formula; space group; functional; theoretical widest band gap in the vicinity of the Fermi level [eV]; theoretical gap between the highest occupied and lowest unoccupied levels [eV]
wolframite-type O₄ScTa; P2/c; DD-r2SCANH; 6.628; 6.628